Simulation summary

| crystal | symmetry | theory | result | experiment |
|---|---|---|---|---|
| tetragonal SiTe₂ | #122 | r²SCAN+rVV10 | Vzz(Si) 0.73 ×10²¹ V/m²; EFG asymmetry parameter η at the Si site 0.00; Vzz(Te) -56.2 ×10²¹ V/m²; EFG asymmetry parameter η at the Te site 0.55 | - |
| hexagonal Gd₅Sn₃ | #193 | r2SCAN meta-GGA | d ln M/d ln V 0.03; B 59.2 GPa | - |
| LiInSnF6 | P-31c | r2SCAN meta-GGA | In quadrupolar coupling constant CQ (absolute value) 61.7 MHz; position of the highest-frequency peak in the indium NQR spectrum 10.3 MHz; Vzz(Sn) -1.84 ×10²¹ V/m²; EFG asymmetry parameter η at the Sn site 0.00; Vzz(F) 7.37 ×10²¹ V/m²; EFG asymmetry parameter η at the F site 0.57 | - |
| wurtzite MgSe | - | HSE06 hybrid DFT | calculated smallest direct band-gap energy Eg,dir 3.69 eV; calculated band gap with SOC 3.57 eV; calculated smallest same-k valence-to-conduction gap with SOC 3.57 eV | MgSe (zinc blende, F-43m): band gap 4.05 eV (300 K) |
| monoclinic TlGa(SeO₄)₂ | #12 | r²SCAN shifted to the HSE06 gap | photon energy at which the direct absorption coefficient reaches 1 μm⁻¹ 4.86 eV; calculated offset of the absorption onset above the band gap 0.30 eV; photon energy at which the direct absorption coefficient reaches 10 μm⁻¹ 5.48 eV; linear absorption coefficient (direct transitions, 589 nm) 0.00 per μm; η_max of an ideal 0.5 μm thick solar cell (direct transitions only) 0.0 % | - |
| orthorhombic CsHgScTe₃ | #63 | r²SCAN+rVV10 | occupation n_5s per Te atom 1.8; occupied Te 5s band center relative to the valence band maximum -11.04 eV; occupation n_5p per Te atom 4.8; occupied Te 5p band center relative to the valence band maximum -2.25 eV | - |
| orthorhombic HfZr₂C₂ | #71 | r2SCAN meta-GGA | Zr quadrupolar coupling constant CQ (absolute value) 29.6 MHz; position of the highest-frequency peak in the zirconium NQR spectrum 8.79 MHz; Vzz(C) -0.47 ×10²¹ V/m²; EFG asymmetry parameter η at the C site 0.66 | - |
| tetragonal ScAu₂Sb | #123 | r2SCAN meta-GGA | orbital-resolved DOS at EF for Sc 3d (eV⁻¹ per Sc atom) 0.81; orbital-resolved DOS at EF for Au 5d (eV⁻¹ per Au atom) 0.11; orbital-resolved DOS at EF for Sb 5s (eV⁻¹ per Sb atom) 0.014; orbital-resolved DOS at EF for Sb 5p (eV⁻¹ per Sb atom) 0.21 | - |
| orthorhombic SrLaCuTe₃ | #63 | r²SCAN+rVV10 | average atomic basin volume of strontium from Bader analysis 20.9 Å3; average atomic basin volume of lanthanum from Bader analysis 22.7 Å3; average atomic basin volume of copper from Bader analysis 16.9 Å3; average atomic basin volume of tellurium from Bader analysis 43.0 Å3 | - |
| ZrIrPtCu | Pmmm | r2SCAN meta-GGA | Vzz(Zr) -3.40 ×10²¹ V/m²; EFG asymmetry parameter η at the Zr site 0.31; Zr quadrupolar coupling constant CQ (absolute value) 14.5 MHz; position of the highest-frequency peak in the zirconium NQR spectrum 4.26 MHz; Vzz(Cu) -2.42 ×10²¹ V/m²; EFG asymmetry parameter η at the Cu site 0.31 | - |
| CuInHfS3 | P21/m | r2SCAN meta-GGA | occupation n_3d per Cu atom 9.7; occupied Cu 3d band center relative to the valence band maximum -2.48 eV; occupation n_5s per In atom 1.8; occupied In 5s band center relative to the valence band maximum -3.31 eV; occupation n_5p per In atom 0.9; occupation n_5d per Hf atom 2.7 | - |
| rhombohedral Sr₂FeRhO₆ | #148 | r²SCAN+U | d ln M/d ln V 0.02; B 171 GPa | - |